We ran r2SCAN meta-GGA on MgHfMn2 [P3] and found that its volume per atom is 17.4 Å³ per atom.

We ran derived from evGW0 from r2SCAN and from G0W0 from r2SCAN on orthorhombic Hf2N2Se [Immm] and found that its quasiparticle gap opening in evGW₀ relative to one-shot G₀W₀ is 0.12 eV.

We ran r2SCAN+U on tetragonal WCrO4 [I41md] and found that its energy gain of noncollinear order over the lowest collinear state is 0.0 meV per magnetic atom, its noncollinear stabilization energy with the crystal structure held fixed is 0.0 meV per magnetic atom, its noncoplanar energy gain ΔE vs. the lowest collinear or coplanar spin arrangement is 0.0 meV per magnetic atom, its stabilisation energy of the lowest-energy order found (collinear or non-collinear) with respect to the candidate's own magnetic order is 0.0 meV per magnetic atom, its net magnetization per magnetic atom after relaxation of the spin directions is 2.00 μB and its magnetization allowing for noncollinear spins is 0.73 T.

When BiRuTaO7 [C2] is calculated with r2SCAN+rVV10, the net magnetic moment μ is 0.00 μB/atom.